First-principles data

monoclinic Cd8Se3STe4 (Pm, no. 6) / PBEsol0 (remark: doubtful: it includes the strain energy of another functional's geometry) / energy of mixing from Cd2SeTe and Cd2STe in the R3m structure 0.535 meV/atom
monoclinic Cd4SeSTe2 (Pm, no. 6) / DFT-r2SCAN (remark: doubtful: it includes the strain energy of another functional's geometry) / energy of mixing from Cd2SeTe and Cd2STe in the R3m structure 0.109 meV/atom